B2H6 adsorbed on methyl-terminated amorphous SiO2 with residual OH (2.8 Si-CH3 and 1.4 OH per nm²), a model of SiOCH (supercell area of 1.45 nm²) was studied in transition-state theory on rev-vdW-DF2//r2SCAN+rVV10 (remark: not checked against measurements; one patch of a glass that a learned potential made; the slab may have a lower form), where its Arrhenius activation energy for molecular desorption (250 °C) equals 0.29 eV, its log10 of the molecular desorption rate constant in s⁻¹ at 150 °C equals 11.3, its log10 of the molecular desorption rate constant in s⁻¹ at 250 °C equals 12.0, its log10 of the molecular desorption rate constant in s⁻¹ at 350 °C equals 12.4 and its log10 of the molecular desorption rate constant in s⁻¹ at 450 °C equals 12.7.

RuO4 adsorbed on a full inhibitor layer of hexafluoroacetylacetone (enol) (bound by Hhfac → C5HO2F6* + ½ H2; 2.5 per nm²), less one molecule per cell, on bare Ru(0001) (1.57 nm² cell) was studied in transition-state theory on optB88-vdW//r2SCAN+rVV10 (remark: not checked against measurements; with estimated vibrations), where its Arrhenius activation energy for molecular desorption (250 °C) equals 4.05 eV, its log10 of the molecular desorption rate constant in s⁻¹ at 150 °C equals -30.6, its log10 of the molecular desorption rate constant in s⁻¹ at 250 °C equals -21.3 and its log10 of the molecular desorption rate constant in s⁻¹ at 350 °C equals -15.1.

Within transition-state theory on rev-vdW-DF2//r2SCAN+rVV10, HfCl4 adsorbed on a full inhibitor layer of (dimethylamino)dimethyl(octyl)silane (bound by SiMe2(nOct)(NMe2) → SiC11H26N* + CH3*; 1.3 per nm²) on bare W(110) slab (supercell area of 1.48 nm²) (remark: not checked against measurements; it binds more strongly between the inhibitors; rates may be too high at low temperature; with estimated vibrations) is found to have an Arrhenius activation energy for molecular desorption (250 °C) of 0.36 eV, a log10 of the molecular desorption rate constant in s⁻¹ at 150 °C of 12.1 and a log10 of the molecular desorption rate constant in s⁻¹ at 250 °C of 13.0.

Within transition-state theory on ωB97M-V//r2SCAN+rVV10, (benzene)(1,3-cyclohexadiene)ruthenium adsorbed on non-crystalline Si3N4 with 4.3 surface NH2 and 4.3 surface NH per square nanometer (supercell area of 1.16 nm²) (remark: not checked against measurements; one patch of a glass that a learned potential made; the slab has a lower form) is found to have an Arrhenius activation energy for molecular desorption (250 °C) of 0.94 eV, a log10 of the molecular desorption rate constant in s⁻¹ at 150 °C of 6.7, a log10 of the molecular desorption rate constant in s⁻¹ at 250 °C of 8.9, a log10 of the molecular desorption rate constant in s⁻¹ at 350 °C of 10.3 and a log10 of the molecular desorption rate constant in s⁻¹ at 450 °C of 11.4.

Dichlorobis(cyclopentadienyl)hafnium adsorbed on a full inhibitor layer of bis(dimethylamino)dimethylsilane (bound by SiMe2(NMe2)2 + H* → SiC4H12N* + C2H7N; 1.7 per nm²) on amorphous HfO2 surface bearing 6.7 OH groups per nm² (supercell area of 1.19 nm²) was studied in transition-state theory on HSE06-D3(BJ)//r2SCAN+rVV10 (remark: not checked against measurements; one patch of a glass that a learned potential made; with estimated vibrations), where its Arrhenius activation energy for molecular desorption (250 °C) equals 0.73 eV, its log10 of the molecular desorption rate constant in s⁻¹ at 150 °C equals 8.9, its log10 of the molecular desorption rate constant in s⁻¹ at 250 °C equals 10.6 and its log10 of the molecular desorption rate constant in s⁻¹ at 350 °C equals 11.7.